Computed values

Formula	Space group	Theory	Result
orthorhombic Mn5RhTi6	Immm	r²SCAN	nearest neighbours (Ti–Mn) 2.55 Å; nearest neighbours (Ti–Rh) 2.64 Å
orthorhombic Ag4BaSr2	Immm	r²SCAN	nearest neighbours (Ag–Ag) 2.81 Å; nearest neighbours (Sr–Ag) 3.28 Å; nearest neighbours (Ba–Ag) 3.54 Å